Computed values

VFe2 (space group Fd-3m) was studied in PBEsol+SOC (remark: doubtful), where its density of states within about 0.2 eV of the Fermi level equals 1.288 states/eV per atom, its largest spin moment on one atom equals 0.919 μB and its largest orbital moment on one atom, in size equals 0.019 μB.
RuNi2Cu3 (space group Pm) (+2% (010) biaxial strain) was studied in DFT-PBEsol, where its density of states within about 0.2 eV of the Fermi level equals 1.136 states/eV per atom, its energy relative to the unstrained cell equals 11.02 meV/atom and its mean in-plane stress, positive in tension equals 7.400 GPa.